crystal & case & method & remark & ⁷¹Ga quadrupole coupling constant (C_Q) [MHz] & asymmetry parameter of the nuclear quadrupole interaction \\
\hline
amorphous InGaZnO4 (cooled at 270 K/ps) & Ga atom (bonded to 4 O; 3.82 Å from the defect) at an O vacancy holding two H (charge 0; as two H on metals; the missing O was bonded to 2 Ga and 1 Zn; nearest metals Zn at 1.8 Å, Ga at 2.0 Å, Ga at 2.2 Å, In at 3.6 Å and Zn at 3.7 Å) & DFT-r2SCAN & such values missed their lab check; a learned potential made the glass; includes a lasting rearrangement of the glass & -4.3 & 0.40 \\